Computed values

* chalcopyrite AgAlSe2 [I-42d], -1.6% uniaxial strain along [110]: DFT-r2SCAN median photon energy hν for optical transitions 5.859 eV, strain energy 1.082 meV atom⁻¹, tension-positive uniaxial stress -0.871 GPa
* Ga2InNAs2 [P3m1, No. 156]: DFT-PBEsol atomic volume 20.4 A^3/atom
* Al4Ag3La2Ge [P-4m2, No. 115]: PET-OMat-S (machine-learned potential) atomic volume 21.4 A^3/atom
* Ag2ScO4 [I4_1/a, No. 88], ε_[001] = -1.5%, uniaxial: DFT (LDA) calculated bandgap 0.00 eV
* PdPt5S12 [C2/m, No. 12], ε_[100] = -0.8%, uniaxial: HSE06+D3(BJ) calculated bandgap 1.28 eV
* ZnCo4Si3 [R3, No. 146], -2.4% isotropic strain within the (0001) plane: SevenNet-l3i5 (machine-learned potential) atomic volume 11.0 A^3/atom
* Ni3CoBaO8 [R-3m, No. 166]: DFT-r2SCAN heat of formation -1.45 eV atom⁻¹
* CaMnSb2 [P4/nmm]: PBEsol+SOC magnetic moment 0.00 Bohr magnetons per atom
* CrLiTl2H6 [P-3m1, No. 164]: DFT-PBEsol atomic volume 12.5 A^3/atom
* InTe [Fm-3m], +2% uniaxial strain along [110]: rMGGAC (remark: doubtful: the run may have ended in a false, metastable or unconverged electronic or spin state) reflectance R at λ = 589 nm 26.95 %, refractive index at 589 nm 3.075, extinction coefficient κ (λ = 589 nm) 0.483, refractive index at 193 nm 1.569, extinction coefficient κ (λ = 193 nm) 1.637
* cubic Laves phase lanthanum dialuminide [Fd-3m, No. 227]: DFT-PBEsol mass density 4.895 g cm⁻³, ⟨dNN⟩ 3.013 Å, a-axis lattice constant 8.059 Å, average distance from the La site to its 16 nearest neighbors 3.378 Å [observed: density = 4.74 g/cm³ (X-ray density), a = 8.145 Å (C15 Cu2Mg type)]
* potassium hexafluororhenate(IV) [P-3m1, No. 164]: AM05 magnetic moment 0.33 Bohr magnetons per atom